DFT results

lithium ruthenium tantalum oxide (Li32RuTa31O64) [#38] by r²SCAN (remark: the magnetic order is undecided) => largest atomic moment 1.86 μB, magnetisation 0.03 T